DFT results

learned potential, on a structure that it relaxed and DFT didn't run on Ru2Os2Ir3 (P-3m1), (0001) surface finished: E_ads(N) (MLIP relaxation and energy) = 0.17 eV, E_ads(O) (MLIP relaxation and energy) = 0.90 eV, MLIP adsorption energy difference (N minus O) at MLIP-optimized geometries = -0.73 eV
learned potential, on a structure that it relaxed and DFT didn't run on (20-21)-oriented Rh6LaGe4 surface (P-6m2, hexagonal) finished: E_ads(N) (MLIP relaxation and energy) = -0.10 eV, E_ads(O) (MLIP relaxation and energy) = -0.37 eV, MLIP adsorption energy difference (N minus O) at MLIP-optimized geometries = 0.27 eV